First-principles data

Sn4PbS2Se3 (space group Imm2), at 2 GPa
functional: DFT-r2SCAN
volume: 25.7 A^3/atom

Ta2MoSe4Te2 (space group P3m1), -3.6% strain along the [11-20] axis, no transverse cell relaxation
functional: PBEsol+DMFT
calculated bandgap: 0.00 eV